Formula, Space group, System, Method, Remark, Substitution energy [eV]
SrScSb, P4/nmm, "Ti substituting for Sc, 1 in 8", DFT-HSE06, "doubtful: the cells may be in different spin or electronic states, so their differences needn't come from the stated change", -0.01